Simulation summary

Formula & Symmetry & Case & Method & Remark & Result & measured \\
\hline
rhombohedral Al₅Ga₂Sb₇ & R3m, #160 & under biaxial strain of +2% in the (0001) plane, other dimensions fixed & PBEsol & doubtful: the gap is so narrow that the bands may be inverted & effective mass of electrons 0.05 m₀ & - \\
W2Sn3SSe9 & P3m1 & - & r²SCAN+rVV10 & - & density 6.832 g cm⁻³; mean NN distance 2.625 Å; a-axis lattice constant 3.651 Å; cell parameter along the c axis 30.88 Å; average distance from the W site to its 6 nearest neighbors 2.591 Å & - \\
C & Fd-3m & - & r²SCAN & - & density 3.527 g cm⁻³; mean NN distance 1.543 Å; a-axis lattice constant 3.563 Å; average distance from the C site to its 4 nearest neighbors 1.543 Å & density 3.51 g/cm³ (cubic), a = 3.567 Å (diamond, 300 K) \\
tetragonal IrV₇ & I4/mmm, #139 & - & PET-OMat-S (machine-learned potential) & - & B_0 203 GPa & - \\
monoclinic IrCo₂Mn₃Si₆ & C2/m, #12 & - & HSE06 & - & average DOS within approximately ±0.4 eV of the Fermi level 0.139 states/eV per atom; Hill-averaged shear modulus G_H 85.39 GPa; polycrystalline Young's modulus (Hill) 231.0 GPa; Hill-averaged Poisson ratio 0.352; v_L (polycrystal) 6.725 km s⁻¹; isotropic aggregate V_S 3.211 km s⁻¹ & - \\
orthorhombic BiCN₂F & Cmcm, #63 & - & SevenNet-0 (machine-learned potential) & - & lowest ω_opt(Γ) (< 0 if imaginary) -49.03 cm-1 & - \\
rhombohedral La₂CF₂ & R-3m, #166 & - & vdW-DF-cx & doubtful: it includes the strain energy of another functional's geometry & formation energy per atom -2.3 eV per atom & - \\
trigonal Hg₂TlCsSb₂ & P-3m1, #164 & - & MACE-MPA-0+D3(BJ) (machine-learned potential) & - & Hill-averaged shear modulus G_H 9.72 GPa; polycrystalline Young's modulus (Hill) 25.32 GPa; elastic stiffness coefficient c11 52.42 GPa; elastic stiffness coefficient c12 27.97 GPa; elastic stiffness coefficient c13 19.63 GPa; elastic stiffness coefficient c33 15.39 GPa & - \\
rhombohedral ScSiS₃ & R-3, #148 & - & SevenNet-0+D3(BJ) (machine-learned potential) & - & formation energy per atom -1.4 eV per atom & - \\
Zr10PdPt & C2/m & - & EAM (force field) & - & Hill-averaged shear modulus G_H 24.23 GPa; polycrystalline Young's modulus (Hill) 67.84 GPa; Hill-averaged Poisson ratio 0.400; v_L (polycrystal) 4.378 km s⁻¹; isotropic aggregate V_S 1.787 km s⁻¹; Debye temperature from elastic constants 214.5 K & - \\
monoclinic Sn₂ZrS₄Se₂ & Cm, #8 & - & HSE06+D3 & - & V/N 25 Å^3/atom & - \\
ScIrCoSi & F-43m & - & PET-OMat-S (machine-learned potential) & - & v_L (polycrystal) 5.144 km s⁻¹; isotropic aggregate V_S 2.345 km s⁻¹; Debye temperature from elastic constants 327.1 K & - \\
orthorhombic Ti₂ZrHfAs₂ & Cmmm, #65 & - & r²SCAN & - & formation energy per atom -1.1 eV per atom & - \\
GeSe2 & I-42d & at 6 GPa & HSE06 & - & calculated E_g^dir 2.246 eV; direction-averaged hole mass m_h (harmonic mean) 0.328 m₀ & GeSe2 (P21/c) at ambient pressure: band gap 2.5 eV (crystalline) \\
trigonal CoRuCaO₆ & P-31m, #162 & - & r²SCAN & - & calculated energy band gap 0.0 eV & - \\
rhombohedral GaTiCl₆ & R-3, #148 & - & LDA & - & elastic stiffness coefficient c33 93.92 GPa; elastic stiffness coefficient c44 37.64 GPa; Hill-averaged Poisson ratio 0.224; v_L (polycrystal) 5.024 km s⁻¹; isotropic aggregate V_S 2.996 km s⁻¹; Debye temperature from elastic constants 363.0 K & - \\